First-principles data

Crystal, Case, Method, Remark, Ground-state q_Bader(Si) [e], Bader charge of Si with the core hole (hole charge included) [e]
fluorine-terminated (101) surface of α-cristobalite SiO₂ with 4.9 F atoms/nm², "surface Si atom (bonded to F and 3 O, and to N of the adsorbate; 1.2 Å below the adsorbate-free surface's top heavy atom) beside reacted Zr(NMe2)4 (split into C6H18FN3Zr (with F from the slab, on O and Si) and C2H6N (on Si)), coverage = 0.61/nm2", r2SCAN on r2SCAN+rVV10 geometries, other products may be lower, 3.23, 3.38